First-principles data

| Compound | Symmetry | System | Method | Remark | Result |
|---|---|---|---|---|---|
| Ba3Ga2Al3 | P63/mmc | Cu substituting for Ga, 1 in 8 | r2SCAN | - | lattice constant a 5.971 Å; lattice constant c 14.55 Å; mean distance from the doped site to its 3 nearest neighbours 2.474 Å; change in volume per atom -0.386 % |
| S2Se8Sn4Ti | No. 156 | - | HSE06+D3 | - | lattice constant a 3.731 Å; lattice constant c 31.34 Å |
| CrFeIr2 | No. 25 | neutral Cr vacancy, 32-atom cell | PBEsol+DMFT | - | largest lasting moment of a d shell in the paramagnet 0.967 μB; largest instantaneous moment of a d shell 2.100 μB |
| NTaW (10-10) | No. 157 | 18.0 Å film | PBEsol | - | surface energy 2.8 J/m² |
| CMgScY2 | No. 123 | Hf replacing Sc, 1 in 6 | HSE06 | - | substitution energy 0.1 eV |
| CoV | Pm-3m | Fe substituting for Co, 1 in 16 | r2SCAN | - | density of states within about 0.4 eV of the Fermi level 0.711 states/eV per atom; spin polarisation near the Fermi level 72.28 %; net spin moment of the cell 30.51 μB; largest spin moment on one atom 1.652 μB |
| Cu2NiRh (11-20) | No. 166 | 5.1 Å film | r2SCAN | - | density of states within about 0.2 eV of the Fermi level 0.795 states/eV per atom; spin polarisation near the Fermi level -65.86 %; largest spin moment on one atom 1.086 μB |
| Lu4Hf3O12 | P-1 | - | PBEsol | - | energy of formation -3.6 eV per atom |
| Mo3Ta5 | No. 25 | W replacing Mo (next to 2 Mo and 6 Ta), 1 in 12 | optB88-vdW | - | density of states within about 0.4 eV of the Fermi level 0.880 states/eV per atom |
| Ba2HfTe4 | No. 11 | vanadium replacing Hf, 1 in 4 | r2SCAN | doubtful | lattice constant b 7.730 Å; lattice constant c 9.764 Å; change in volume per atom -1.900 % |
| La6RuPt2Pd | R3 | neutral H interstitial, 30-atom cell, from the pure elements | PBEsol | - | defect formation energy -0.7 eV |
| Ca3N8Ta3Zr | No. 166 | neutral Ca vacancy, 30-atom cell, from the pure elements | PBEsol | - | defect formation energy 3.2 eV |